r²SCAN+rVV10 with HSE06 band edges predicts that the P6$_3$mc gallium nitride (10$\bar{1}$0)/R$\bar{3}$c gallium oxide (10$\bar{1}$1) heterojunction, lattice match 2 has a valence offset (film less substrate) of 1.94 eV and a conduction offset (film less substrate) of 0.505 eV. When the interface of Ga2O3 with GaN is measured, the conduction band offset is 0.1 eV (in size, 298 K, beta-Ga2O3 formed by thermal oxidation of GaN). When the interface of GaN with Ga2O3 is measured, the valence band offset is 0.9 eV (GaN's edge is the higher, anodic oxidation, P-F plot).
r²SCAN+rVV10 with HSE06 band edges predicts that the R$\bar{3}$m KErS$_2$(10$\bar{1}$1)/P4$_2$/mnm tin dioxide (100) heterojunction (remark: 4f levels left out) has a valence offset (film less substrate) of 2.24 eV and a conduction offset (film less substrate) of 2.58 eV.
r²SCAN+rVV10 with HSE06 band edges gives the P$\bar{3}$c1 Mg$_4$Nb$_2$O$_9$(0001)/P6$_3$/mmc boron nitride (0001) heterojunction a valence offset (film less substrate) of 1.30 eV and a conduction offset (film less substrate) of 1.03 eV.
r²SCAN+rVV10 with HSE06 band edges gives the P4$_2$/mnm titanium dioxide (100)/P2/c gadolinium tantalate (010) heterojunction (remark: 4f levels left out) a valence offset (film less substrate) of 0.496 eV and a conduction offset (film less substrate) of -1.73 eV.
r²SCAN+rVV10 with HSE06 band edges gives the Fm$\bar{3}$m calcium fluoride (111)/I4/mmm calcium peroxide (001) heterojunction a valence offset (film less substrate) of -3.10 eV and a conduction offset (film less substrate) of 1.28 eV.
r²SCAN+rVV10 with HSE06 band edges gives the Fm$\bar{3}$m yttrium nitride (100)/R$\bar{3}$m thorium(IV) nitride (0001) heterojunction, lattice match 2 a valence offset (film less substrate) of 0.639 eV and a conduction offset (film less substrate) of -0.531 eV.
r²SCAN+rVV10 with HSE06 band edges predicts that the R$\bar{3}$m RbDyO$_2$(10$\bar{1}$4)/F$\bar{4}$3m zinc sulfide (110) heterojunction (remark: 4f levels left out) has a valence offset (film less substrate) of -0.684 eV and a conduction offset (film less substrate) of 0.949 eV.
r²SCAN+rVV10 with HSE06 band edges predicts that the P4$_2$/mnm titanium dioxide (100)/R$\bar{3}$c Ba$_3$W$_2$O$_9$(11$\bar{2}$0) heterojunction has a valence offset (film less substrate) of -0.679 eV and a conduction offset (film less substrate) of -2.23 eV.
r²SCAN+rVV10 with HSE06 band edges gives the Fm$\bar{3}$m sodium chloride (100)/P4$_3$2$_1$2 zinc diphosphide (001) heterojunction a valence offset (film less substrate) of -3.10 eV and a conduction offset (film less substrate) of 1.46 eV.
r²SCAN+rVV10 with HSE06 band edges gives the Fm$\bar{3}$m calcium fluoride (111)/P$\bar{3}$m1 zirconium disulfide (0001) heterojunction a valence offset (film less substrate) of -2.74 eV and a conduction offset (film less substrate) of 5.08 eV.
r²SCAN+rVV10 with HSE06 band edges predicts that the P4$_2$/mnm tin dioxide (110)/F$\bar{4}$3m gallium phosphide (110) heterojunction has a valence offset (film less substrate) of -2.51 eV and a conduction offset (film less substrate) of -1.87 eV.
r²SCAN+rVV10 with HSE06 band edges gives the Pm$\bar{3}$m potassium zinc fluoride (100)/P6$_3$/mmc molybdenum disulfide (0001) heterojunction a valence offset (film less substrate) of -2.18 eV and a conduction offset (film less substrate) of 2.76 eV.
r²SCAN+rVV10 with HSE06 band edges predicts that the I4$_1$/amd titanium dioxide (112)/Fm$\bar{3}$m barium telluride (100) heterojunction, lattice match 2 has a valence offset (film less substrate) of -3.33 eV and a conduction offset (film less substrate) of -1.78 eV.
r²SCAN+rVV10 with HSE06 band edges predicts that Fm-3m NaBr(100) on F-43m GaSb(100), fit 2 has a valence offset (film less substrate) of -3.43 eV and a conduction offset (film less substrate) of 1.29 eV.
r²SCAN+rVV10 with HSE06 band edges gives F-43m AlSb(110) on R-3m RbTmO2(10-14) (remark: 4f levels left out) a valence offset (film less substrate) of 2.17 eV and a conduction offset (film less substrate) of -1.40 eV.
r²SCAN+rVV10 with HSE06 band edges predicts that R-3m CdCl2(0001) on Fm-3m CaTe(100) has a valence offset (film less substrate) of -4.42 eV and a conduction offset (film less substrate) of -1.58 eV.
r²SCAN+rVV10 with HSE06 band edges gives the Fm$\bar{3}$m xenon(100)/R3c silver thioarsenite (11$\bar{2}$0) heterojunction a valence offset (film less substrate) of -2.86 eV and a conduction offset (film less substrate) of 2.33 eV.
r²SCAN+rVV10 with HSE06 band edges predicts that Fm-3m KBr(100) on Fddd RuAl2(111) has a valence offset (film less substrate) of -4.39 eV and a conduction offset (film less substrate) of 0.529 eV.
r²SCAN+rVV10 with HSE06 band edges gives Fm-3m NaBr(110) on F-43m CdS(110), fit 2 a valence offset (film less substrate) of -1.08 eV and a conduction offset (film less substrate) of 2.14 eV.
r²SCAN+rVV10 with HSE06 band edges gives the Fd$\bar{3}$m magnesium orthogermanate (110)/Pmc2$_1$ ScAlN$_2$(010) [wurtzite (10-10)] heterojunction, lattice match 2 a valence offset (film less substrate) of -3.08 eV and a conduction offset (film less substrate) of -2.04 eV.
r²SCAN+rVV10 with HSE06 band edges predicts that the P$\bar{3}$m1 magnesium chloride (0001)/Pa$\bar{3}$ SrN$_2$O$_6$(111) heterojunction has a valence offset (film less substrate) of 0.832 eV and a conduction offset (film less substrate) of 2.05 eV.
r²SCAN+rVV10 with HSE06 band edges predicts that the F$\bar{4}$3m gallium phosphide (110)/P2$_1$/m hafnium triselenide (001) heterojunction, lattice match 2 has a valence offset (film less substrate) of 0.0753 eV and a conduction offset (film less substrate) of 1.46 eV.
r²SCAN+rVV10 with HSE06 band edges gives the Fm$\bar{3}$m magnesium oxide (100)/P4$_2$/mnm nickel fluoride (100) heterojunction a valence offset (film less substrate) of 2.05 eV and a conduction offset (film less substrate) of 2.75 eV.
r²SCAN+rVV10 with HSE06 band edges predicts that the Fm$\bar{3}$m strontium oxide (100)/P$\bar{3}$m1 SrMg$_2$N$_2$(0001) heterojunction, lattice match 2 has a valence offset (film less substrate) of -2.17 eV and a conduction offset (film less substrate) of -0.341 eV.
r²SCAN+rVV10 with HSE06 band edges predicts that the Pnma sodium magnesium fluoride (010)/P6$_3$mc zinc oxide (11$\bar{2}$0) heterojunction has a valence offset (film less substrate) of -3.52 eV and a conduction offset (film less substrate) of 3.57 eV.
r²SCAN+rVV10 with HSE06 band edges predicts that the P4/nmm bismuth oxyiodide (001)/Pm$\bar{3}$m barium stannate (100) heterojunction, lattice match 3 has a valence offset (film less substrate) of -0.338 eV and a conduction offset (film less substrate) of -0.911 eV.
r²SCAN+rVV10 with HSE06 band edges predicts that the Pnma sodium magnesium fluoride (001)/R3c bismuth ferrite (11$\bar{2}$0) heterojunction has a valence offset (film less substrate) of -3.78 eV and a conduction offset (film less substrate) of 2.44 eV.
r²SCAN+rVV10 with HSE06 band edges gives the P6$_3$22 SrTa$_4$O$_{11}$(10$\bar{1}$2)/F$\bar{4}$3m beryllium sulfide (110) heterojunction a valence offset (film less substrate) of -2.83 eV and a conduction offset (film less substrate) of -1.99 eV.
r²SCAN+rVV10 with HSE06 band edges predicts that the P6$_3$mc zinc oxide (11$\bar{2}$0)/Pna2$_1$ magnesium germanium nitride (010) heterojunction has a valence offset (film less substrate) of -0.232 eV and a conduction offset (film less substrate) of -1.88 eV.
r²SCAN+rVV10 with HSE06 band edges predicts that Pnma BaBr2(001) on P63/mmc BaNiO3(10-10), fit 2 has a valence offset (film less substrate) of 0.778 eV and a conduction offset (film less substrate) of 2.77 eV.
r²SCAN+rVV10 with HSE06 band edges gives the Fm$\bar{3}$m calcium fluoride (111)/Cmc2$_1$ dicesium trisulfide (110) heterojunction a valence offset (film less substrate) of -5.28 eV and a conduction offset (film less substrate) of 1.80 eV.
r²SCAN+rVV10 with HSE06 band edges gives the R$\bar{3}$ chromium(III) chloride (0001)/R$\bar{3}$m nickel chloride (0001) heterojunction a valence offset (film less substrate) of -0.206 eV and a conduction offset (film less substrate) of -0.527 eV.